First-principles data

HBr adsorbed on clean Si(100)-p(2×2) with tilted dimers, 1.7 molecules nm⁻², 1.18 nm² surface cell
functional: HSE06//r2SCAN+rVV10
remark: r2SCAN+rVV10 missed its lab check on level shifts
valence band maximum of the slab relative to vacuum: -5.67 eV
LUMO energy of the slab with respect to the vacuum level: -4.58 eV

α-cristobalite SiO2(101) with 4.9 single silanols per nm², etch step (*O)3Zr(OH) + HCl(g) → (*O)3ZrCl + H2O(g) (HCl replacing OH; Zr in place of the reacting Si atom), 1.63 nm² cell
functional: r2SCAN+rVV10
pre-reaction highest occupied energy level of the slab with respect to vacuum: -8.20 eV
slab LUMO energy vs. vacuum before the reaction step: -1.87 eV
highest occupied energy level of the slab relative to vacuum after the reaction step and removal of any gaseous product: -8.27 eV
slab LUMO energy vs. vacuum after reaction, with any gas-phase product removed: -2.16 eV

β-Si₃N₄(101̄0) (NH₂: 4.5 nm⁻², NH: 4.5 nm⁻²), etch step (*N)3Si(NH2) + HF(g) + NH3(g) → (*N)3SiF + NH3(g) + NH3(g) (HF replacing NH2, with NH3 as the proton's relay), 1.32 nm² surface cell
functional: r2SCAN+rVV10
pre-reaction highest occupied energy level of the slab with respect to vacuum: -4.84 eV
slab LUMO energy vs. vacuum before the reaction step: -0.72 eV
highest occupied energy level of the slab relative to vacuum after the reaction step and removal of any gaseous product: -4.95 eV
slab LUMO energy vs. vacuum after reaction, with any gas-phase product removed: -0.75 eV